{"compound": "the reaction O3* → O2* + O* on Ru(0001) precovered with 1.3 (Cp) per nm²", "system": "1.59 nm² cell", "method": "r2SCAN+rVV10//rev-vdW-DF2", "remark": "the same calculation in rev-vdW-DF2 missed its lab check on clean surfaces' barriers; an adsorbed state may be short-lived; it may split as it lands; no saddle, as the path falls straight to the products; a reactant or product has no intact minimum; further bonds break past the saddle", "maximum energy along the proposed path relative to the separately adsorbed products [eV]": 3.37}